a-InGaZnO₄, O atom (bonded to 1 In and 3 Zn; 3.82 Å from the defect) at an O vacancy (charge +2; the missing O was bonded to 1 In, 1 Ga and 2 Zn; nearest metals Zn at 1.9 Å, Ga at 2.4 Å, Zn at 2.5 Å, In at 2.6 Å and Ga at 3.4 Å)
functional: HSE06 on r2SCAN geometries
remark: such values missed their lab check; a learned potential made the glass; includes a lasting rearrangement of the glass
¹⁷O quadrupole coupling constant (C_Q): -1.75 MHz